Formula, Symmetry, Functional, Convex hull distance ΔE_hull [meV/atom], Cohesive energy (E_coh) [eV atom⁻¹], D_calc [g/cm^3], E_form (SOC) [eV atom⁻¹]
Zr2Pd2AlSb (zirconium palladium aluminum antimonide), "I-42d, No. 122", DFT (r2SCAN), 18, 5.13, 7.30, -0.846